- I atom adsorbed on Ru(0001) at an O precoverage of 11.8 nm⁻², cell cross-section 1.02 nm^2: rev-vdW-DF2 net Bader charge on the adsorbate 0.02 e, work function change on adsorption -0.60 eV, highest harmonic wavenumber of the adsorbate 131 cm-1
- SiHOH adsorbed on the Mo (321) facet: rev-vdW-DF2 (remark: some starts fell apart, so it may be short-lived) net Bader charge on the adsorbate -0.46 e, work function change on adsorption (one adsorbate per 1.11 nm²) 0.24 eV, highest harmonic wavenumber of the adsorbate 3647 cm-1